Calculated properties

SiF2 on Ni-terminated delta-Ni2Si(100) (axes b < a < c); rev-vdW-DF2; shortest bond from adsorbate Si to surface Ni: 2.28 Å; shortest bond from adsorbate Si to surface Si: 2.79 Å; longest F-Si bond length within the adsorbate: 1.62 Å
SiH2(NHtBu)2 adsorbed on bare NiSi(010), in the setting Pnma, whose b is the shortest axis, coverage 0.44 per nm², intact; rev-vdW-DF2 (remark: the thin slab distorts; the surface is metastable, as it has a lower form); shortest bond from adsorbate Si to surface Ni: 2.26 Å